First-principles data

[PBEsol] ScZr₄N₅ (110) surface (space group #87), 15.2 Å film: density of states within about 0.2 eV of the Fermi level = 0.299 states/eV per atom
[rev-vdW-DF2] IrPt₂S₆ (space group #12), nanosheet, 1 layer: cleavage energy = 0.48 J/m²
[r²SCAN] magnesium germanide (Mg₂Ge) (space group #157): lattice constant a = 7.075 Å, lattice constant c = 4.125 Å
[HSEsol] NaAgF₂ (100) surface (space group #12), 10.9 Å film: ionization energy = 6.90 eV
[PET-OMat-S (machine-learned potential)] HfZr₄Zn (space group #123): formation energy = -0.07 eV per atom
[r²SCAN+rVV10] zinc oxide (ZnO), Pt-for-Zn substitution, 1 in 18: substitution energy = 5.37 eV
[SG4] BaNiF6 (space group R-3m), (11-20) surface, 7.3 Å film: electron affinity = 6.75 eV
[HSE06] Nb₃V₂CN₄ (space group #156), Bi-for-Nb substitution (site 1 of 3), 1 in 12 (remark: doubtful: the cell may not be fully relaxed): density of states within about 0.4 eV of the Fermi level = 0.258 states/eV per atom
[LDA] HfSnPtS₂Se₄ (space group #8) (remark: doubtful: it includes the strain energy of another functional's geometry): formation energy = -0.77 eV per atom
[r²SCAN] Sc3Zn4Al2 (space group C2/m), (010) surface, 6.5 Å film: mean distance to the nearest neighbour = 2.643 Å, distance between the film's outermost nuclei = 4.568 Å, shortest distance between two atoms = 2.535 Å
[MS-B86bl] SrMgPt₂Zn (space group #119), La-for-Sr substitution, 1 in 5 (remark: doubtful: it includes the strain energy of another functional's geometry): substitution energy = -0.87 eV
[PBEsol] Cs₂PdBi₂ (010) surface (space group #63), 7.6 Å film: ionization energy = 2.55 eV
[r²SCAN] Y7Co2Te2 (space group Imm2), S substituting for Te (8-fold site), 1 in 6: lattice constant a = 3.856 Å, lattice constant b = 15.56 Å, lattice constant c = 9.481 Å, mean distance from the doped site to its 8 nearest neighbours = 3.073 Å, change in volume per atom = -1.802 %
[r²SCAN+SOC] Ir₃RhAl₄ (space group #139) (remark: doubtful: it includes the strain energy of another functional's geometry): formation energy = -1.05 eV per atom
[PBEsol] MgLa₂PtO₆ (space group #14): bulk modulus = 156 GPa
[DD-r²SCANH] SrW₂O₆ (space group #12): calculated widest gap near the Fermi level = 3.256 eV, calculated gap between filled and empty levels = 3.256 eV
[r²SCAN] In₂Ga₅Sb₇ (space group #119), Si-for-Ga substitution (site 1 of 3), 1 in 10: lattice constant a = 4.441 Å, lattice constant c = 43.70 Å, mean distance from the doped site to its 4 nearest neighbours = 2.647 Å, change in volume per atom = 0.612 %
[HSE06] Ti5Ru4Ga (space group P4/mmm), neutral Ru vacancy (site 2 of 2), 40-atom cell, from the pure elements (remark: doubtful: it includes the strain energy of another functional's geometry): formation energy = 2.72 eV
[r²SCAN] MgCdHg₃S₅ (112̄0) surface (space group #160), 8.3 Å film: electron affinity = 4.49 eV
[r²SCAN] L12-ordered CoPt₃, Ta-for-Co substitution, 1 in 8: spin polarisation near the Fermi level = -12.41 %, largest spin moment on one atom = 2.338 μB
[PBEsol] HfZnAl2 (space group P4/mmm), Cd substituting for Zn, 1 in 8: density of states within about 0.4 eV of the Fermi level = 0.264 states/eV per atom
[r²SCAN] Zr₃Ni₄Si₄ (space group #71), Ti-for-Zr substitution (12-fold site), 1 in 9: lattice constant a = 3.834 Å, lattice constant b = 6.368 Å, lattice constant c = 12.62 Å, mean distance from the doped site to its 12 nearest neighbours = 2.748 Å, change in volume per atom = -1.094 %
[r²SCAN] IrNi₇GeSi₇ (space group #6), Au-for-Ni substitution (site 7 of 7), 1 in 14: density of states within about 0.4 eV of the Fermi level = 0.268 states/eV per atom
[BLYP] InTeS2 (space group R-3m), (10-10) surface, 10.9 Å film (remark: doubtful: it includes the strain energy of another functional's geometry): surface energy = 0.15 J/m²